First-principles data

## bare Ru(0001), surface Ru atom (bonded to 9 Ru, and to N of the adsorbate; 0.1 Å above the adsorbate-free surface's top heavy atom; one of 2 alike) beside the adsorbed product of the step SiMe3(NMe2) → SiMe3* + NMe2*, coverage 0.99 per nm²
r2SCAN on r2SCAN+rVV10 geometries results
remark: the product may have lower forms
Bader charge of Ru (ground state): 0.13 e
Bader charge of Ru (with the core hole, counting its charge): -0.17 e